cubic VCoGe [#216], arsenic-on-germanium substitution, substituted fraction x = 1/8
functional: r2SCAN+rVV10
remark: doubtful: the moment doesn't fit the electron count, so bands are partly filled on this k-mesh
net spin magnetization integrated over the cell: 0.635 μ_B
maximum local spin moment: 0.304 μ_B

monoclinic Na2NiPbO4 [#10], neutral interstitial hydrogen, periodic cell with 32 atoms
functional: LDA
net spin magnetization integrated over the cell: 8.922 μ_B
maximum local spin moment: 1.518 μ_B

tetragonal Rb2CdCl2Br2 [#139], selenium-on-bromine substitution, substituted fraction x = 1/10
functional: PBEsol
net spin magnetization integrated over the cell: 1 μ_B
maximum local spin moment: 0.597 μ_B

rhombohedral MgZnIn4O8 [#160], cadmium-on-indium substitution (4-fold site), Cd doping level: 12.5%
functional: PBEsol
net spin magnetization integrated over the cell: 0.993 μ_B
maximum local spin moment: 0.126 μ_B

triclinic TeSe3O [#1], iodine-on-selenium substitution (site 4 of 6), substituted fraction x = 1/18
functional: LDA
remark: doubtful: the moment doesn't fit the electron count, so bands are partly filled on this k-mesh
net spin magnetization integrated over the cell: 0.683 μ_B
maximum local spin moment: 0.133 μ_B

Ni2SiO4 spinel, boron-on-nickel substitution, substituted fraction x = 1/8
functional: vdW-DF
net spin magnetization integrated over the cell: 13 μ_B
maximum local spin moment: 1.579 μ_B

Zn2In3AlO8 [R-3m], neutral Zn vacancy, 28-atom cell
functional: r2SCAN
net spin magnetization integrated over the cell: 2 μ_B
maximum local spin moment: 0.577 μ_B

CsAgS3 [C2/c], Sb substituting for S (6-fold site), 1 in 24
functional: r2SCAN+D4
net spin magnetization integrated over the cell: 1 μ_B
maximum local spin moment: 0.267 μ_B

monoclinic Mn4SnO8 [#12], neutral oxygen-site vacancy (site 2 of 3), periodic cell with 26 atoms
functional: r2SCAN0
remark: not the ground state
net spin magnetization integrated over the cell: 34 μ_B
maximum local spin moment: 4.354 μ_B

rhombohedral PtNi3O6 [#146], cobalt-on-nickel substitution (site 3 of 3), substituted fraction x = 1/12
functional: PBEsol
net spin magnetization integrated over the cell: 1 μ_B
maximum local spin moment: 1.292 μ_B

trigonal SrCaGe [#157], zirconium-on-strontium substitution, substituted fraction x = 1/9
functional: r2SCAN+D3(BJ)-ATM
net spin magnetization integrated over the cell: 2 μ_B
maximum local spin moment: 0.967 μ_B

orthorhombic KPdH [#63], neutral potassium-site vacancy, periodic cell with 36 atoms
functional: r2SCAN
remark: doubtful
net spin magnetization integrated over the cell: 0.253 μ_B
maximum local spin moment: 0.086 μ_B

rhombohedral InAlAsSb [#160], cadmium-on-indium substitution (next to 1 As and 3 Sb), substituted fraction x = 1/8
functional: PBEsol
remark: doubtful: the moment doesn't fit the electron count, so bands are partly filled on this k-mesh
net spin magnetization integrated over the cell: 0.629 μ_B
maximum local spin moment: 0.065 μ_B

Fe2TiO5 [C2/c], Ni substituting for Fe, 1 in 8
functional: r2SCAN
net spin magnetization integrated over the cell: 2 μ_B
maximum local spin moment: 3.842 μ_B

W4STe7 [Pm], As substituting for Te (site 6 of 7), 1 in 14
functional: LDA
remark: doubtful
net spin magnetization integrated over the cell: 0.000 μ_B
maximum local spin moment: 0.000 μ_B

geikielite (MgTiO3), iridium-on-titanium substitution, substituted fraction x = 1/8
functional: r2SCAN
net spin magnetization integrated over the cell: 0.999 μ_B
maximum local spin moment: 0.673 μ_B

Cs2NiBrCl5 [I4mm], Te substituting for Br, 1 in 4
functional: PBEsol
net spin magnetization integrated over the cell: 3 μ_B
maximum local spin moment: 0.634 μ_B

triclinic CsSnGaF6 [#1], neutral fluorine-site vacancy (site 1 of 6), periodic cell with 27 atoms
functional: r2SCAN
net spin magnetization integrated over the cell: 1 μ_B

cubic K4MnCl6 [#229], iodine-on-chlorine substitution, substituted fraction x = 1/18
functional: PBEsol
net spin magnetization integrated over the cell: 15 μ_B
maximum local spin moment: 4.440 μ_B

orthorhombic Ba2Nb2O7 [#36], zirconium-on-niobium substitution (6-fold site), substituted fraction x = 1/8
functional: PBEsol
remark: doubtful: it relaxed to a cell whose proportions differ from the given one's by over 8%
net spin magnetization integrated over the cell: 1 μ_B
maximum local spin moment: 0.310 μ_B

monoclinic Tl2CuAsO4 [#4], neutral thallium-site vacancy (3-fold site), periodic cell with 32 atoms
functional: LDA
net spin magnetization integrated over the cell: 1 μ_B
maximum local spin moment: 0.220 μ_B

BaV2F6 [P-31m], neutral V vacancy, 27-atom cell
functional: PBEsol
remark: not the ground state
net spin magnetization integrated over the cell: 13 μ_B
maximum local spin moment: 2.204 μ_B

tetragonal MgAl2Se4 [#121], phosphorus-on-selenium substitution, substituted fraction x = 1/20
functional: LDA
net spin magnetization integrated over the cell: 0.998 μ_B
maximum local spin moment: 0.297 μ_B

monoclinic Cs2IrF2Br4 [#12], bismuth-on-iridium substitution, substituted fraction x = 1/4
functional: vdW-DF2
net spin magnetization integrated over the cell: 4 μ_B
maximum local spin moment: 0.818 μ_B